We ran DFT-PBEsol on Ta on Nb's site in Nb (Im-3m) (remark: a doubtful electronic state; this method missed its lab check) and found that its one third of the trace of the isotropic elastic dipole tensor, Tr(P)/3 (positive if the defect expands the lattice) is 0.2 eV.
We ran hybrid DFT (HSE06) on Ti(i) in GaP (in the lowest-lying minimum on its diffusion path) (remark: not checked against measurements) and found that its isotropic elastic dipole in charge state +1 with the Fermi level at the VBM (positive for lattice expansion) is 6.5 eV.